Simulation summary

α-cristobalite SiO₂(101) slab bearing 4.9 single silanols (≡Si-OH) per square nanometer of surface, band of the Si-O stretch of O bonded to Mo and Si (mixed with the Mo-O stretch of O bonded to Mo and Si; one mode per cell) at the reacting site after the step O-MoCl4* + H2S → O-MoCl3(SH)* + HCl (earlier: MoCl5 binds at O-H and loses Cl as HCl), 1.6 nm² cell | rev-vdW-DF2 (remark: the product may have lower forms) | avg. bond length (stretching bonds): 1.675 Å